Simulation summary

O_C in 3C-silicon carbide in F4̄3m (3C polytype, charge +1, spin 1/2, about Td symmetry, nucleus: C with 4 Si at 1.88 to 1.89 Å, 4.66 Å from the atom with the most spin, mean of 12 alike) was studied in DD-PBE0 on HSE06 geometries (remark: the cell is far too small for this state), where its A_iso(¹³C) equals 19.0 MHz, its axial component b of the carbon-13 hyperfine tensor (A∥ = a + 2b) equals 0.03 MHz and its spin density integrated over the atom's Voronoi cell equals 0.004 electrons.